Calculated properties

Q: What does DFT (PBE) give for SnPbSi2Ge4 (space group Fmm2, No. 42) (remark: doubtful: it includes the strain energy of another functional's geometry)?
A: The mixing energy relative to SnSiGe2 and PbSiGe2 in the Pmm2 structure is 1.558 meV per atom.